| Compound | Space group | Theory | Remark | net magnetic moment μ [μB/atom] |
|---|---|---|---|---|
| CdCu3S5Sb | P3, no. 143 | r2SCAN+rVV10 | - | 0.00 |
| O5PtSe | P-1, no. 2 | r2SCAN+rVV10 | - | 0.00 |
| AgAlSr | Pmmn, no. 59 | r2SCAN | - | 0.00 |
| CrMg3N4 | Pmn2_1, no. 31 | r2SCAN | - | 0.00 |
| BaLa3O3 | P4/nmm, no. 129 | r2SCAN | the magnetic order is undecided | 0.03 |
| BaIn2Se5Sr | Cc, no. 9 | r2SCAN | - | 0.00 |
| CaCoCuTiV | P3m1, no. 156 | r2SCAN | the magnetic order is undecided | 0.13 |
| BP5Si3 | P1, no. 1 | r2SCAN+rVV10 | - | 0.00 |
| BaSb2 | P2_1/m, no. 11 | r2SCAN+rVV10 | - | 0.00 |
| CaO3Zn2 | Imm2, no. 44 | r2SCAN | - | 0.00 |
| BiNi2TiO6 | P21 | r2SCAN+U+rVV10 | - | 0.00 |
| CoNi2 | P-3m1, no. 164 | r2SCAN | - | 1.10 |
| Cr2IrSe5 | Pm | r2SCAN+rVV10 | the magnetic order is undecided | 0.00 |
| Cu3FeLa4O12 | R-3, no. 148 | r2SCAN+U | - | 0.15 |
| B2C5LiN | Imm2, no. 44 | r2SCAN | - | 0.00 |
| Ba3Sc4O9 | P-31c | HSE06 | - | 0.00 |
| Gd2O5Zn2 | Pca2_1, no. 29 | r2SCAN | - | 0.00 |
| Al2CuP5Sn2 | P3m1, no. 156 | r2SCAN+rVV10 | - | 0.00 |
| AsCrZr | Pnma, no. 62 | r2SCAN | - | 0.00 |
| Cu2NiPd3 | Cmmm, no. 65 | PBEsol | - | 0.21 |
| CoPt4Zn5 | P4/m, no. 83 | r2SCAN | the magnetic order is undecided | 0.00 |
| LiMn2O4 | P4_332, no. 212 | r2SCAN+U | - | 0.29 |
| CuSiW | Ibam, no. 72 | r2SCAN | - | 0.00 |
| HfO5Sr3 | P-1, no. 2 | r2SCAN | - | 0.00 |
| ordered Sn0.8Si0.2 | I4_1/a, no. 88 | r2SCAN | - | 0.00 |
| MgN4Nb2 | Ima2, no. 46 | r2SCAN+rVV10 | - | 0.00 |
| Rh3Si5Y2 | C2/c, no. 15 | r2SCAN | - | 0.00 |
| CrGdMnO6Sr | P2_1, no. 4 | r2SCAN+U | the magnetic order is undecided | 0.70 |
| Al7O2F17 | C2 | r2SCAN | - | 0.00 |
| CuGaGeP3 | P2_1/c, no. 14 | r2SCAN+rVV10 | - | 0.00 |
| Se2Br | Pnma | r2SCAN+rVV10 | - | 0.00 |
| GeSSi | P6_3/mmc, no. 194 | r2SCAN+rVV10 | - | 0.00 |